amorphous SiO2 with 4.1 OH per nm², reaction C4H7O2* + H* → C3H8 + CO2* at a full inhibitor layer of butanoic acid (bound by nPrCOOH + OH* → C4H7O2* + H2O; 3.4 per nm²), 1.45 nm² cell; r²SCAN+rVV10 (remark: this method missed its lab check on layers' densities and losses; a higher saddle may lie on the way; one patch of a glass that a learned potential made; the slab has a lower form); activation barrier: 3.54 eV
(001)-(2×1) surface of Si with a Ge surface layer one atom thick, clean away from the reaction site, reaction SiH2* → SiH* + H* (decomposition of an adsorbed fragment; the group's H moves to a surface Ge atom that is bonded to its site) bridging neighbouring atoms of two dimers in one row (Ge and Ge), 2.36 nm² surface cell; rev-vdW-DF2//r²SCAN+rVV10 (remark: r2SCAN+rVV10 missed its lab check on barriers; the reference surface relaxed to a lower form); activation barrier: 1.15 eV; reverse barrier: 0.77 eV
hydrogen-passivated silicon (001) surface with 2×1 periodicity, reaction H* + H* → H2(g) (recombinative desorption) with one atom from each of two neighbouring top atoms that aren't dimerised (SiH-H and GeH-H), 2.36 nm² surface cell; rev-vdW-DF2//r²SCAN+rVV10 (remark: r2SCAN+rVV10 missed its lab check on barriers; a lower path may exist); activation barrier: 2.23 eV; reverse barrier (from the adsorbed products): 2.25 eV
(2×2)-O/Ru(0001) with 1/4 ML of O at hcp sites, reaction Hf(NMe2)4 → Hf(NMe2)3* + NMe2* (Hf(NMe2)4 = tetrakis(dimethylamido)hafnium), 1.01 nm² supercell; r²SCAN+rVV10 (remark: this method missed its lab check on barriers; crowded by its periodic images; the saddle may be that of another motion); activation barrier (from the adsorbed state): 0.40 eV; transition-state energy (relative to the separated reactants): -2.82 eV
a-Si3N4 with 4.3 NH2/nm² and 4.3 NH/nm², reaction ZrCp(NMe2)3 → ZrC11H23N3* (in which the surface's N-Si bond parts; ZrCp(NMe2)3 = (cyclopentadienyl)tris(dimethylamido)zirconium), 1.16 nm² supercell; ωB97M-V//r²SCAN+rVV10 (remark: r2SCAN+rVV10 missed its lab check on barriers; its edge-sharing tetrahedra may be unusually reactive; one patch of a glass that a learned potential made; the slab has a lower form); activation barrier (from the adsorbed state): 1.60 eV; transition-state energy (relative to the separated reactants): 0.39 eV
bare monoclinic HfO2(-111), etch step NF3(g) → F (on 1 Hf) + NF2 (on 1 Hf) (NF3 breaking its N-F bond), 1.31 nm² cell; HSE06-D3(BJ)//r²SCAN+rVV10 (remark: not checked against measurements); activation barrier (from the adsorbed state): 0.89 eV; transition-state energy (relative to the separated reactants): 0.50 eV; reverse barrier: 1.24 eV; overall barrier (largest rise from any state to a later one): 0.89 eV
a-Al2O3 with a surface OH coverage of 7.2 per nm², reaction O-[C4H12NSi]* + Mo(NMe2)4 → O-Mo(NMe2)3* + [C4H12NSi]NMe2 (Mo(NMe2)4 = tetrakis(dimethylamido)molybdenum) at a full inhibitor layer of bis(dimethylamino)dimethylsilane (bound by SiMe2(NMe2)2 + H* → SiC4H12N* + C2H7N; 1.8 per nm²), less one molecule per cell,, 1.11 nm² supercell; optB88-vdW//r²SCAN+rVV10 (remark: not checked against measurements; from a constrained structure, not a true saddle; its electronic state is in doubt; one patch of a glass that a learned potential made; the slab has a lower form; the true top may be higher); activation barrier (from the adsorbed state): 2.65 eV
Cl-terminated Si(001)-(2×1) with one subsurface C atom directly below the reaction site, reaction SiCl2(g) + Cl* → SiCl3* (insertion in a surface bond) at a surface Si atom, 2.36 nm² surface cell; ωB97M-V//r²SCAN+rVV10 (remark: not checked against measurements); activation barrier (from the adsorbed state): 0.44 eV; transition-state energy (relative to the separated reactants): 0.09 eV; reverse barrier: 1.28 eV; overall barrier (largest rise from any state to a later one): 0.44 eV
bare Mo(110), reaction toluidine → C7H8N* + H* (by C-H scission; toluidine = p-toluidine), 1.12 nm² cell; r²SCAN+rVV10 (remark: this method missed its lab check on barriers); activation barrier (from the adsorbed state): 0.46 eV; transition-state energy (relative to the separated reactants): -3.10 eV
bare Cu(111) surface, reaction C3H7Cl2Si* → C3H7* + Cl2Si* at a full inhibitor layer of trichloro(propyl)silane (bound by Si(nPr)Cl3 → SiC3H7Cl2* + Cl*; 2.0 per nm²), 1.48 nm² supercell; RPBE//r²SCAN+rVV10 (remark: r2SCAN+rVV10 missed its lab check on layers' densities and losses; an unconfirmed saddle); activation barrier: 1.69 eV
otherwise clean Ge(001)-2×1 with its in-plane lattice constant strained by +1.5%, reaction Cl* + H* → HCl(g) (recombinative desorption) at the two atoms of one dimer (Ge-Cl and Ge-H), 2.64 nm² surface cell; HSE06-D3(BJ)//r²SCAN+rVV10 (remark: r2SCAN+rVV10 missed its lab check on barriers); activation barrier: 1.61 eV; reverse barrier (from the adsorbed products): 0.02 eV; overall barrier (largest rise from any state to a later one, desorption included): 1.91 eV